DFT results

r²SCAN run on MgHfZrIn in P4/nmm, #129 finished: interband ε2 (3 eV) = 11, interband ε2 (5 eV) = 6.9
r²SCAN run on MgCu8 in I4/mmm, #139 finished: absorption of a small sphere in water (400 to 700 nm) = 31 μm²/μm³, absorption of a small sphere in water (700 to 1350 nm) = 0.83 μm²/μm³